Simulation summary

tetragonal O3SrTi, Na_Sr–Sc_Ti pair, charge -1, spin 1/2, about C1 symmetry, nucleus: Na with 9 O at 2.52 to 2.89 Å, part of the defect, 2.74 Å from the atom with the most spin / DD-PBE0 on HSE06 geometries (remark: this charge is never the stable one; some of the distortion may be the host's own) / ²³Na NQCC 0.78 MHz / net unpaired spin inside the atomic Voronoi polyhedron -0.002 electrons